| Formula | Space group | System | Theory | Result |
|---|---|---|---|---|
| Co3Si | Cmcm | (001) surface | r2SCAN | surface energy 2.37 J m⁻² |
| intermetallic Hf<sub>5</sub>Re<sub>3</sub>Hg<sub>3</sub> | I4mm | - | r2SCAN | total magnetic moment per atom 0.00 μB per atom |